Calculated properties

Task: estimate the GGA-PBE result for FePt2Ni in P4/mmm (+3% biaxial strain in the (110) plane).
Answer: volume 14 Å³/atom